{"compound": "low-density a-InGaZnO4 (ρ = 5.24 g/cm³)", "system": "O atom (of a hydroxyl; neighbours Zn at 2.00 Å (which has 4 O), Zn at 2.06 Å (4 O), Zn at 2.11 Å (4 O); H at 0.987 Å; 0.99 Å from the defect) at interstitial H (charge +1; as a hydroxyl; nearest metals Zn at 2.4 Å, Zn at 2.4 Å, Zn at 2.7 Å, In at 2.8 Å and Ga at 2.9 Å)", "method": "LAK ΔSCF on r2SCAN geometries", "remark": "a learned potential made the glass; includes a lasting rearrangement of the glass; without the cell's charged background, about 0.2 eV higher per unit of positive charge", "core-electron binding energy shift ΔCEBE of O 1s from the O mean in the defect-free film [eV]": 1.00}
{"compound": "amorphous In-Ga-Zn-O (In:Ga:Zn = 2:2:1)", "system": "hydroxyl's O at interstitial H (charge -1; with two electrons trapped on metals)", "method": "r2SCAN ΔSCF", "remark": "a learned potential made the glass; without the cell's charged background, about 0.2 eV higher per unit of positive charge; some sites may ionize in a larger cell; some sites aren't minima in HSE06; some sites include a lasting rearrangement of the glass; most sites are probably less stable than at charge +1", "mean O 1s core-level binding-energy shift over 33 sites (relative to the O mean in the defect-free film) [eV]": 0.98, "O 1s chemical shift with respect to the average O 1s binding energy in the defect-free film, lowest of 33 sites [eV]": 0.08, "highest O 1s core-level shift among 33 sites, relative to the mean O 1s binding energy of the defect-free film [eV]": 2.15, "avg. ΔBE(O 1s) (5 sites bonded to 2 In, vs. mean O BE of the defect-free film) [eV]": 0.53}
{"compound": "O-covered Ir(111) (0.25 ML, fcc sites, 2×2)", "system": "O atom (bonded to W) of intact adsorbed WOCl4, adsorbed at an areal density of 0.98/nm²", "method": "RPBE ΔSCF on r2SCAN+rVV10 geometries", "remark": "not checked against measurements; partly dissociated, with a bond stretched by over 18%; at best metastable, as a reacted form is lower; a bond of the surface opens", "ΔBE(O 1s) vs. O bonded to W in WOCl4(g) (adsorbate-free surface work function Φ added) [eV]": -3.34}
{"compound": "amorphous Ga-Zn-O with Ga:Zn = 1:5", "system": "O atom (neighbours Ga at 1.79 Å (which has 4 O), Zn at 1.91 Å (4 O), Zn at 1.93 Å (4 O); 2.53 Å from the defect) at interstitial H (charge -1; as H on metal; nearest metals Zn at 1.6 Å, Zn at 1.7 Å, Zn at 2.5 Å, Zn at 3.0 Å and Ga at 3.0 Å)", "method": "LAK ΔSCF on r2SCAN geometries", "remark": "not checked against measurements; a learned potential made the glass; usually not the lowest form at this charge; includes a lasting rearrangement of the glass; without the cell's charged background, about 0.2 eV higher per unit of positive charge", "core-electron binding energy shift ΔCEBE of O 1s from the O mean in the defect-free film [eV]": -0.57}
{"compound": "a-Al2O3/a-SiO2 stack", "system": "O atom (bonded to 3 Al at 1.73 to 1.88 Å; 3.7 Å from the defect's centre; 5.4 Å into the amorphous Al2O3 from the other interface) at an O vacancy (charge 0; 4.4 Å into the amorphous Al2O3 from the interface) in a stack", "method": "r2SCAN ΔSCF on HSE06 geometries", "remark": "atoms' shifts narrowly missed their lab check; one small model of the interface; includes a wider rearrangement of the stack; atoms move off their sites", "oxygen 1s binding energy minus its average over the interior of the amorphous Al2O3 lacking the defect [eV]": -0.39}
{"compound": "SiO2(101) (α-cristobalite, single SiOH: 4.9 nm⁻²)", "system": "O atom (in Cl2HOV; bonded to H and V; donating an H bond to O) of the adsorbed product of the step O-VCl3* + H2O → O-VCl2(OH)* + HCl (earlier: VCl4 binds at O-H and loses Cl as HCl), adsorbed at an areal density of 0.61/nm²", "method": "r2SCAN ΔSCF on r2SCAN+rVV10 geometries", "remark": "not checked against measurements; the product may have lower forms", "O 1s binding energy shift relative to O bonded to 2 H in gas-phase H2O [eV]": -2.42, "initial-state term of ΔE_B(O 1s) relative to O attached to 2 H in H2O gas [eV]": 1.03, "core-hole screening part of the O 1s CLS relative to O coordinated to 2 H in an isolated H2O molecule [eV]": -3.45}
{"compound": "monoclinic ZrO2", "space_group": "P21/c", "system": "Y on Zr's site next to interstitial H, charge 0, atom: O with 1 H at 0.98 Å, 2 Zr at 2.17 to 2.27 Å, 1 Y at 2.27 Å and 1 O at 2.58 Å, 1.0 Å from the defect", "method": "r2SCAN ΔSCF", "remark": "such values missed their lab check", "O 1s binding energy shift with respect to the corresponding site in the pristine bulk [eV]": 2.08, "O 1s XPS chemical shift vs. the mean of all oxygen sites in the defect-free crystal [eV]": 1.86, "initial-state component of the oxygen 1s XPS chemical shift, referenced to the same crystallographic site in the defect-free host [eV]": 1.23, "ΔE_B(O 1s) due to final-state effects (vs. the same site in the pristine host) [eV]": 0.85}
{"compound": "monoclinic HfO2(010) between tungsten(110) electrodes", "system": "O atom (bonded to 1 Si at 1.86 Å and 3 W at 2.09 to 2.31 Å; bonded to the added Si; 1.4 Å outside the electrode's outer plane) at Si on Hf's site (2.8 Å into the monoclinic HfO2(010) from the electrode's outer plane) in a stack", "method": "PBEsol ΔSCF on r2SCAN geometries", "remark": "atoms' shifts narrowly missed their lab check; one small model of the interface; includes a wider rearrangement of the stack; atoms move off their sites; the shift's zero is unsure by a few tenths of an eV", "ΔE_B(O 1s) with respect to the mean E_B 3 to 5.5 Å from the metal in monoclinic HfO2(010) without the defect [eV]": 0.36, "initial-state O 1s binding-energy shift with respect to the mean peak position 3–5.5 Å from the metal in monoclinic HfO2(010) without the defect [eV]": 1.12, "O 1s final-state shift relative to the mean line of defect-free monoclinic HfO2(010) between 3 and 5.5 Å from the metal [eV]": -0.76}
{"compound": "heterostructure of SiO2 on 4H-SiC with (1-100) substrate orientation", "system": "O atom (bonded to 1 H at 1.04 Å and 2 Si at 1.74 to 1.79 Å; bonded to the added H; 0.4 Å into the amorphous SiO2 from the interface) at interstitial H (charge +1; 1.3 Å into the amorphous SiO2 from the interface) in a stack", "method": "PBEsol ΔSCF on HSE06 geometries", "remark": "atoms' shifts narrowly missed their lab check; one small model of the interface", "oxygen 1s binding energy minus its average over the interior of the amorphous SiO2 lacking the defect [eV]": 2.00, "initial-state term of the O 1s XPS chemical shift, measured from the mean peak position within the amorphous SiO2 layer of the model without the defect [eV]": 2.60, "core-hole relaxation contribution to the O 1s chemical shift vs. the defect-free a-SiO2 interior average [eV]": -0.60}
{"compound": "amorphous Ga2O3 (a-Ga2O3)", "system": "O atom (neighbours Ga at 1.83 Å (which has 5 O), Ga at 1.89 Å (4 O), Ga at 1.94 Å (5 O); 3.16 Å from the defect) at an O vacancy holding one H (charge +1; as H on metal; the missing O was bonded to 3 Ga; nearest metals Ga at 1.7 Å, Ga at 2.1 Å, Ga at 2.3 Å, Ga at 3.3 Å and Ga at 3.3 Å)", "method": "HSE06 ΔSCF on r2SCAN geometries", "remark": "not checked against measurements; a learned potential made the glass; without the cell's charged background, about 0.2 eV higher per unit of positive charge", "core-electron binding energy shift ΔCEBE of O 1s from the O mean in the defect-free film [eV]": -0.31}
{"compound": "ordered Hf0.5Zr0.5O2", "space_group": "Pc", "system": "defect pair of N replacing O and La replacing Hf (NO–LaHf), polar orthorhombic phase, Hf and Zr in alternate (001) planes, charge 0, on the O site with 2 Hf at 2.12 to 2.24 Å and 2 Zr at 2.15 to 2.26 Å, atom: O with 2 Zr at 2.12 to 2.25 Å, 1 Hf at 2.16 Å and 1 La at 2.44 Å, 2.4 Å from the defect", "method": "PBEsol ΔSCF on r2SCAN geometries", "remark": "such values missed their lab check", "O 1s binding energy shift with respect to the corresponding site in the pristine bulk [eV]": -0.35, "O 1s XPS chemical shift vs. the mean of all oxygen sites in the defect-free crystal [eV]": -0.12}
{"compound": "monoclinic hafnium dioxide", "system": "defect pair of the Cu interstitial and Lu replacing Hf (Cu_i–Lu_Hf), charge +2, atom: O with 1 Cu at 1.82 Å, 2 Hf at 2.18 Å and 1 Lu at 2.30 Å, 1.8 Å from the defect", "method": "PBEsol ΔSCF on r2SCAN geometries", "remark": "such values missed their lab check; less sure, as charge may have moved towards the hole", "O 1s binding energy shift with respect to the corresponding site in the pristine bulk [eV]": 1.05, "O 1s XPS chemical shift vs. the mean of all oxygen sites in the defect-free crystal [eV]": 0.81}
{"compound": "bare C54-TiSi2(001)", "system": "O atom (in C3CoO3; bonded to C) of reacted Co(CO)3(NO) (split into C3CoO3 (on Si and Ti), N (on Si and Ti) and O (on Si and Ti)), coverage 0.64 per nm²", "method": "r2SCAN ΔSCF on r2SCAN+rVV10 geometries", "remark": "not checked against measurements; the thin slab distorts; the surface is metastable, as it has a lower form; other products may be lower", "ΔBE(O 1s) vs. O bonded to C in Co(CO)3(NO)(g) (adsorbate-free surface work function Φ added) [eV]": -3.70, "O 1s BE shift, initial-state part (adsorbate-free surface WF added, reference: O bonded to C in gas-phase Co(CO)3(NO)) [eV]": -0.99, "O 1s BE shift due to final-state effects, referenced to O bound to C in Co(CO)3(NO) vapor (WF of the adsorbate-free surface added to the BE) [eV]": -2.71}
{"compound": "Al2O3/cation-terminated In0.5Ga0.5As(001)", "system": "O atom (bonded to 3 Al at 1.72 to 1.88 Å; 3.5 Å from the defect's centre; 2.8 Å into the amorphous Al2O3 from the interface) at a Ga dangling bond (backed by two As and one O) with added F (charge 0; at the interface) in a stack", "method": "PBEsol ΔSCF on HSE06 geometries", "remark": "atoms' shifts narrowly missed their lab check; one small model of the interface; the alloy is an ordered stand-in", "oxygen 1s binding energy minus its average over the interior of the amorphous Al2O3 lacking the defect [eV]": -1.08, "initial-state term of the O 1s XPS chemical shift, measured from the mean peak position within the amorphous Al2O3 layer of the model without the defect [eV]": -1.09, "core-hole relaxation contribution to the O 1s chemical shift vs. the defect-free a-Al2O3 interior average [eV]": 0.01}
{"compound": "HfSiO4", "space_group": "I41/amd", "system": "vacancy of O next to interstitial H, charge +1, atom: O with 1 Si at 1.61 Å and 2 Hf at 2.19 to 2.23 Å, 2.4 Å from the defect", "method": "HSE06 ΔSCF on r2SCAN geometries", "remark": "such values missed their lab check; the H fills the vacancy", "O 1s binding energy shift with respect to the pristine bulk [eV]": 0.64}
{"compound": "amorphous Ga-Zn-O with Ga:Zn = 1:2", "system": "O atom (neighbours Ga at 1.86 Å (which has 5 O), Zn at 1.96 Å (4 O), Zn at 2.00 Å (3 O); 3.05 Å from the defect) at interstitial H (charge -1; as H on metal; nearest metals Zn at 1.7 Å, Zn at 1.8 Å, Zn at 2.7 Å, Zn at 3.0 Å and Zn at 3.3 Å)", "method": "HSE06 ΔSCF on r2SCAN geometries", "remark": "not checked against measurements; a learned potential made the glass; usually not the lowest form at this charge; includes a lasting rearrangement of the glass; without the cell's charged background, about 0.2 eV higher per unit of positive charge", "core-electron binding energy shift ΔCEBE of O 1s from the O mean in the defect-free film [eV]": -0.60}
{"compound": "amorphous In-Ga-Zn oxide (In:Ga:Zn = 1:3:6)", "system": "O atom (neighbours Zn at 1.89 Å (which has 4 O), Zn at 1.89 Å (4 O), In at 2.02 Å (5 O)), defect-free, quenched sample 7", "method": "LAK ΔSCF on r2SCAN geometries", "remark": "not checked against measurements; a learned potential made the glass", "core-electron binding energy shift ΔCEBE of O 1s from the O mean in the defect-free film [eV]": -0.66}
{"compound": "bare hexagonal La2O3(0001)", "system": "O atom (bonded to C, and to La of the surface; accepting an H bond from O) of intact adsorbed acetylacetone (enol), coverage 0.83 per nm²", "method": "r2SCAN ΔSCF on r2SCAN+rVV10 geometries", "remark": "not checked against measurements; at best metastable, as a reacted form is lower; a little less sure, as it converged slowly", "O 1s binding energy shift relative to O bonded to C in gas-phase acetylacetone [eV]": -1.82, "O 1s CLS, final-state (screening) term, relative to O bonded to C in gaseous Hacac [eV]": -1.28}
{"compound": "hydroxylated α-Al2O3(0001) surface with 15.3 bridging OH groups per nm²", "system": "O atom (in a molecule with no bond to the surface; bonded to C and Hf; one of 4 alike) of intact adsorbed Hf(OtBu)4, adsorbed at an areal density of 0.73/nm²", "method": "HSE06 ΔSCF on r2SCAN+rVV10 geometries", "remark": "not checked against measurements", "core-level O 1s binding-energy shift (relative to O bonded to C and Hf in gaseous Hf(OtBu)4) [eV]": -0.58}
{"compound": "Ru(0001) with 1 ML of H in fcc sites", "system": "O atom (in C8H21HfO4; bonded to C and Hf; O-C 1.40 Å, O-Hf 1.91 Å) of reacted Hf(OEt)4 (turned into C8H21HfO4 (with H from the slab, on Ru)), adsorbed at an areal density of 0.63/nm²", "method": "r2SCAN ΔSCF on r2SCAN+rVV10 geometries", "remark": "not checked against measurements; other products may be lower", "core-level O 1s binding-energy shift (relative to O bonded to C and Hf in gaseous Hf(OEt)4, a mean over 4 such atoms, after adding the adsorbate-free surface's work function) [eV]": -0.83, "initial-state part of the O 1s shift (relative to O bonded to C and Hf in gaseous Hf(OEt)4, a mean over 4 such atoms, after adding the adsorbate-free surface's work function) [eV]": 1.17, "final-state (screening) part of the O 1s shift (relative to O bonded to C and Hf in gaseous Hf(OEt)4, a mean over 4 such atoms, after adding the adsorbate-free surface's work function) [eV]": -2.00}
{"compound": "amorphous Ga-Zn-O with Ga:Zn = 2:1", "system": "O atom (of a hydroxyl; neighbours Zn at 2.03 Å (which has 4 O), Ga at 2.09 Å (5 O), Zn at 2.09 Å (4 O); H at 0.973 Å; 0.97 Å from the defect) at interstitial H (charge +1; as a hydroxyl; nearest metals Ga at 2.3 Å, Zn at 2.5 Å, Zn at 2.5 Å, Ga at 2.9 Å and Ga at 3.1 Å)", "method": "r2SCAN ΔSCF", "remark": "a learned potential made the glass; without the cell's charged background, about 0.2 eV higher per unit of positive charge", "core-electron binding energy shift ΔCEBE of O 1s from the O mean in the defect-free film [eV]": 1.84}
{"compound": "a-Al2O3/a-InGa3Zn2O8 stack", "system": "O atom (bonded to 3 Al at 1.83 to 2.06 Å and 1 Sn at 2.18 Å; bonded to the added Sn; 2.0 Å into the amorphous Al2O3 from the interface) at Sn on Ga's site with added H (charge +2; 0.6 Å into the amorphous InGa3Zn2O8 from the interface) in a stack", "method": "r2SCAN ΔSCF on HSE06 geometries", "remark": "atoms' shifts narrowly missed their lab check; one small model of the interface; includes a wider rearrangement of the stack; an unsure alignment", "O 1s core-level shift relative to the same atom in the defect-free structure [eV]": 0.68}
{"compound": "amorphous In-Ga-O with In:Ga = 2:1", "system": "O atom (neighbours Ga at 1.99 Å (which has 6 O), In at 2.22 Å (4 O), In at 2.23 Å (6 O), In at 2.36 Å (4 O); 2.64 Å from the defect) at interstitial H (charge -1; as H on metal; nearest metals In at 1.8 Å, In at 2.0 Å, Ga at 2.4 Å, Ga at 3.3 Å and Ga at 3.6 Å)", "method": "r2SCAN ΔSCF", "remark": "not checked against measurements; a learned potential made the glass; usually not the lowest form at this charge; without the cell's charged background, about 0.2 eV higher per unit of positive charge", "core-electron binding energy shift ΔCEBE of O 1s from the O mean in the defect-free film [eV]": -0.75}
{"compound": "amorphous In-Ga-Zn-O (In:Ga:Zn = 10:1:1)", "system": "O atom (neighbours In at 2.11 Å (which has 5 O), In at 2.20 Å (5 O), In at 2.21 Å (5 O), In at 2.30 Å (4 O); 2.7 Å from the defect) at an O vacancy (charge 0; the missing O was bonded to 4 In; nearest metals In at 1.5 Å, In at 1.9 Å, In at 2.4 Å, In at 2.6 Å and In at 3.7 Å)", "method": "r2SCAN ΔSCF", "remark": "not checked against measurements; a learned potential made the glass; includes a lasting rearrangement of the glass", "core-electron binding energy shift ΔCEBE of O 1s from the O mean in the defect-free film [eV]": 0.04}
{"compound": "HfO2/SiO2 dielectric stack on the (001) surface of Si0.75Ge0.25 constrained in plane to the Si lattice constant", "system": "O atom (bonded to 2 Si at 1.61 to 1.64 Å with an angle of 158°; 2.2 Å from the defect's centre; at the Si0.75Ge0.25/SiO2 interface at the channel's lower face) at a Si dangling bond (backed by two Ge and one O) with added S (charge -1; 0.9 Å into the amorphous SiO2 from the Si0.75Ge0.25/SiO2 interface at the channel's lower face) in a stack", "method": "PBEsol ΔSCF on HSE06 geometries", "remark": "atoms' shifts narrowly missed their lab check; one small model of the interface; the alloy is an ordered stand-in", "shift in the oxygen 1s binding energy from its average in the interior of the amorphous SiO2 on the channel's upper face in the structure without the defect [eV]": -1.63, "initial-state part of the O 1s CLS referenced to the defect-free amorphous SiO2 mean line on the channel's upper face [eV]": -0.59, "final-state contribution to the O 1s core-level shift, referenced to the mean line in the defect-free amorphous SiO2 on the channel's upper face [eV]": -1.04}
{"compound": "amorphous In-Ga-Zn-O (In:Ga:Zn = 3:2:1)", "system": "hydroxyl's O at interstitial H (charge +1)", "method": "HSE06 ΔSCF on r2SCAN geometries", "remark": "a learned potential made the glass; without the cell's charged background, about 0.2 eV higher per unit of positive charge; some sites include a lasting rearrangement of the glass", "mean O 1s core-level binding-energy shift over 32 sites (relative to the O mean in the defect-free film) [eV]": 1.43, "O 1s chemical shift with respect to the average O 1s binding energy in the defect-free film, lowest of 32 sites [eV]": 0.73, "highest O 1s core-level shift among 32 sites, relative to the mean O 1s binding energy of the defect-free film [eV]": 2.22, "relative O 1s binding energy (O mean in the defect-free film set to zero), mean across the 3 sites with 1 Ga + 1 Zn coordination [eV]": 1.67, "avg. ΔBE(O 1s) (4 sites bonded to 2 In, vs. mean O BE of the defect-free film) [eV]": 1.11, "relative O 1s binding energy (O mean in the defect-free film set to zero), mean across the 8 sites with 2 In + 1 Ga coordination [eV]": 1.70}
{"compound": "amorphous Ga-Zn-O with Ga:Zn = 5:1", "system": "O atom (neighbours Ga at 1.80 Å (which has 4 O), Ga at 1.83 Å (4 O), Zn at 2.03 Å (5 O)), melt-quench model no. 7, without defects", "method": "HSE06 ΔSCF on r2SCAN geometries", "remark": "not checked against measurements; a learned potential made the glass", "core-electron binding energy shift ΔCEBE of O 1s from the O mean in the defect-free film [eV]": -0.44}
{"compound": "bare Mo(110)", "system": "O atom (bonded to C, and to 2 Mo of the surface; one of 2 alike) of intact adsorbed Co(CO)3(NO), coverage 0.89 per nm²", "method": "RPBE ΔSCF on r2SCAN+rVV10 geometries", "remark": "not checked against measurements", "ΔBE(O 1s) vs. O bonded to C in Co(CO)3(NO)(g) (adsorbate-free surface work function Φ added) [eV]": -4.05}
{"compound": "cuprite dicopper oxide", "system": "defect pair of the H interstitial and Zn replacing Cu (H_i–Zn_Cu), charge 0, atom: O with 3 Cu at 1.82 to 1.92 Å and 1 Zn at 1.95 Å, 1.9 Å from the defect", "method": "HSE06 ΔSCF on r2SCAN geometries", "remark": "such values missed their lab check", "O 1s binding energy shift with respect to the pristine bulk [eV]": -0.43}
{"compound": "amorphous In-Ga-Zn oxide (In:Ga:Zn = 1:1:4)", "system": "O atom (of a hydroxyl; neighbours Zn at 2.03 Å (which has 4 O), Zn at 2.12 Å (5 O), In at 2.14 Å (5 O); H at 0.995 Å; 1.0 Å from the defect) at interstitial H (charge +1; as a hydroxyl; nearest metals Zn at 2.4 Å, Zn at 2.4 Å, Zn at 2.4 Å, Zn at 2.6 Å and In at 2.7 Å)", "method": "r2SCAN ΔSCF", "remark": "a learned potential made the glass; includes a lasting rearrangement of the glass; without the cell's charged background, about 0.2 eV higher per unit of positive charge", "core-electron binding energy shift ΔCEBE of O 1s from the O mean in the defect-free film [eV]": 0.97}
{"compound": "amorphous In-Ga-Zn oxide (In:Ga:Zn = 1:3:2)", "system": "O atom (of those within 4 Å) whose 1s level changes most at an O vacancy holding one H (charge -1; with two electrons trapped on metals)", "method": "LAK ΔSCF on r2SCAN geometries", "remark": "not checked against measurements; a learned potential made the glass; without the cell's charged background, about 0.2 eV higher per unit of positive charge; some sites may ionize in a larger cell; some sites aren't minima in HSE06; some sites include a lasting rearrangement of the glass; most sites are probably less stable than at charge +1", "mean shift in O 1s core-electron binding energy (ΔCEBE) across the 3 sites whose first coordination shell is 1 In, 1 Ga and 1 Zn, measured from the O average in the defect-free film [eV]": -0.59}
{"compound": "W(110) slab with a p(2×1) array of O adatoms in threefold-coordinated hollows (½ monolayer)", "system": "O atom (bonded to 3 W of the surface) of reacted HCOOH (split into CH2O (on W) and O (on W)), adsorbed at an areal density of 0.88/nm²", "method": "r2SCAN ΔSCF on r2SCAN+rVV10 geometries", "remark": "not checked against measurements; other products may be lower", "ΔBE(O 1s) vs. O bonded to C in HCOOH(g) (adsorbate-free surface work function Φ added) [eV]": -3.49, "O 1s BE shift, initial-state part (adsorbate-free surface WF added, reference: O bonded to C in gas-phase HCOOH) [eV]": 1.32, "O 1s BE shift due to final-state effects, referenced to O bound to C in HCOOH vapor (WF of the adsorbate-free surface added to the BE) [eV]": -4.81}